{"compound": "CaPd2Ga2", "space_group": "P4/nmm", "system": "(100) surface", "method": "r2SCAN", "workfunction [eV]": 3.79}
{"compound": "MgCuGa2", "space_group": "Cmcm", "system": "(021) facet", "method": "r2SCAN", "workfunction [eV]": 4.05}
{"compound": "Ac2AgS", "space_group": "Cmcm", "system": "(101) facet", "method": "r2SCAN+rVV10", "workfunction [eV]": 2.70}
{"compound": "TiNiRh2", "space_group": "P63/mmc", "system": "(10-11) facet", "method": "r2SCAN", "workfunction [eV]": 4.56}
{"compound": "Ru3Al", "space_group": "P63/mmc", "system": "(20-21) facet", "method": "r2SCAN", "workfunction [eV]": 4.82}
{"compound": "Rh2ZnAl", "space_group": "Fm-3m", "system": "(110) facet", "method": "r2SCAN", "workfunction [eV]": 4.75}
{"compound": "NdMgGa2", "space_group": "I41/amd", "system": "(112) facet", "method": "r2SCAN", "workfunction [eV]": 3.85}
{"compound": "TaPt2", "space_group": "Cmcm", "system": "(001) facet", "method": "r2SCAN", "workfunction [eV]": 4.96}
{"compound": "Ni3Ru2Al6", "space_group": "Immm", "system": "(100) facet, no spin", "method": "LDA", "workfunction [eV]": 4.98}
{"compound": "Zr8Si2C7", "space_group": "P-3m1", "system": "(01-16) facet", "method": "r2SCAN", "workfunction [eV]": 4.13}
{"compound": "Ti2RuBe", "space_group": "P4/mmm", "system": "(110) facet", "method": "r2SCAN", "workfunction [eV]": 4.53}
{"compound": "Nb2CoOsSn2", "space_group": "I-42d", "system": "(101) surface, no spin", "method": "PBEsol", "workfunction [eV]": 4.33}